a single Cu adatom at a close-packed step on Cu(100) with Ag in every other edge site was studied in transition-state theory on r2SCAN+rVV10 (remark: this method missed its lab check on barriers; the adatom is metastable, as it's lower once it enters or rearranges the surface; the added element's arrangement is assumed), where its rate per path of descending the step by a hop (25 °C) equals 0.0021 s⁻¹, its rate per path of descending the step by a hop (100 °C) equals 2.6 s⁻¹, its rate per path of descending the step by a hop (250 °C) equals 8300 s⁻¹ and its rate per path of descending the step by a hop (400 °C) equals 730000 s⁻¹.
Rh/Rh(111), single adatom at an A-type step with alternating Rh and Ag edge atoms was studied in transition-state theory on r2SCAN+rVV10 with PBEsol's prefactor (remark: this method missed its lab check on barriers; the adatom is metastable, as it's lower once it enters or rearranges the surface; the program warned about an electronic state; the slab's magnetism may be an artefact; the added element's arrangement is assumed), where its rate per path of descending the step by a hop (25 °C) equals 7.1e-08 s⁻¹, its rate per path of descending the step by a hop (100 °C) equals 0.00059 s⁻¹, its rate per path of descending the step by a hop (250 °C) equals 18 s⁻¹ and its rate per path of descending the step by a hop (400 °C) equals 5300 s⁻¹.